{"formula": "orthorhombic Ru2 Si1", "sg": "Pnma", "case": "antisite disorder, long-range order parameter 0.74, where 1 is ordered and 0 random", "xc": "r²SCAN on PBEsol geometries", "rough share of the projected density of states at the Fermi level (on Si) [%]": 1, "rough share of the projected density of states at the Fermi level (on Ru) [%]": 99}
{"formula": "gas-phase dissociative electron attachment e⁻ + CHCl=CHCl → CHClCCl⁻ (as loosely held pieces) + H", "case": "parent molecule: (Z)-1,2-dichloroethylene", "xc": "r²SCAN-D4//ωB97X-D3(BJ)", "remark": "not checked against measurements", "thermochemical threshold energy at 0 K [eV]": 1.79}